Calculated properties

1. theta-alumina (C2/m), Ga(Al)-Mg(Al) pair, charge +1, spin 1, on the Al site with 4 O at a mean 1.77 Å and the Al site with 6 O at a mean 1.93 Å, about C1 symmetry, nucleus: Al with 4 O at 1.73 to 1.83 Å, 3.56 Å from the atom with the most spin: HSE06 (remark: the isotropic part lacks core polarization) principal ²⁷Al hyperfine value (smallest in size) -9.94 MHz, principal ²⁷Al hyperfine value (middle in size) -11.6 MHz, principal ²⁷Al hyperfine value (largest in size) -12.0 MHz
2. wurtzite AlN (P63mc), Ge on Al's site next to S on N's site, charge -1, spin 1/2, about Cs symmetry, nucleus: Al with 4 N at 1.89 to 1.92 Å and 1 Ge at 2.58 Å, 2.58 Å from the atom with the most spin, mean of 2 alike: HSE06 (remark: the isotropic part lacks core polarization) principal ²⁷Al hyperfine value (smallest in size) -2.65 MHz, principal ²⁷Al hyperfine value (middle in size) -2.77 MHz, principal ²⁷Al hyperfine value (largest in size) 14.5 MHz